Simulation summary

With DD-PBE0 on HSE06 geometries, we obtain for a La–La defect pair (La$_{Hf}$–La$_{Hf}$) in o-hafnia in Pca2$_1$ (charge -1, spin 1/2, about C1 symmetry, nucleus: Hf with 7 O at 2.03 to 2.23 Å, 2.23 Å from the atom with the most spin) (remark: this charge is never the stable one; the defect's images may have set the spin's place; the electron may be partly the host's own) a site spin magnetisation (Voronoi-cell integration) of -0.004 electrons.